Simulation summary

The reaction LaCp3 → C15H14La* + H* (by C-H scission, with the H going to the surface's N; LaCp3 = tris(cyclopentadienyl)lanthanum) on bare (100) face of TiN (1.16 nm² cell) was studied in r²SCAN+rVV10 (remark: not checked against measurements), where its ΔE, separated reactants → adsorbed products equals -0.58 eV.